crystal	space group	theory	remark	result
ZnS₂O₆F₂	P3̄, No. 147	r2SCAN+rVV10 shifted to the HSE06 gap	-	n⊥c (λ = 589 nm) 1.58; refractive index along the c axis at 589 nm 1.52
Y₃Ni₂B₂N₃	I4/mmm, No. 139	r²SCAN	-	N 2p orbital occupancy per atom 4.1; occupied N 2p band centre relative to EF -4.10 eV
C₂₆H₃₈Ge₂N₄	P1̄, No. 2	r2SCAN+rVV10	-	E above hull 110 meV per atom; cohesive energy Ec 4.61 eV/atom; D_calc 1.45 g/cm^3
Ca₄Ni₃(CN)₂C	C2/m, No. 12	r²SCAN	-	interband imaginary permittivity ε″ at 0.5 eV 53; interband imaginary permittivity ε″ at 0.75 eV 16; interband imaginary permittivity ε″ at 1 eV 5.0; interband imaginary permittivity ε″ at 1.25 eV 8.5; interband imaginary permittivity ε″ at 1.5 eV 20; interband imaginary permittivity ε″ at 2 eV 7.0
CoAu2Zn8	Immm	r²SCAN	metallic, and in good metals electrons carry most of the heat	K/G 3.56; longitudinal elastic wave velocity (vl) 3.87 km/s; shear wave velocity 1.75 km/s; average sound velocity 1.97 km/s; Debye temperature TD 240 K; κL,min 0.69 W/mK
Y₃ZrPt₁₂	P4/mmm, No. 123	r²SCAN	-	interband imaginary permittivity ε″ at 3 eV 22; interband imaginary permittivity ε″ at 5 eV 11
AmICl	Pnma, No. 62	r2SCAN+rVV10	-	cell volume per atom 29.1 A^3/atom
PuMoB4	Pbam	r²SCAN	-	worst-axis ρ0λ 352 ×10⁻¹⁶ Ω m²